Computed values

r2SCAN+rVV10 run on bare Ru(0001), reaction Hthd → thd* + H* (by O-H scission; Hthd = 2,2,6,6-tetramethyl-3,5-heptanedione (enol)), 1.57 nm² cell finished: O–H separation at the saddle point for the bond that breaks = 1.39 Å, lower bound on ν_imag of the transition state = 1266 cm-1